DFT results

formula	space group	case	theory	remark	top zone-centre optical mode [cm⁻¹]
InGaSe2	R3m	-2.4% biaxial strain in the (0001) plane, other dimensions held	PBE+D3(BJ)	without LO-TO splitting	274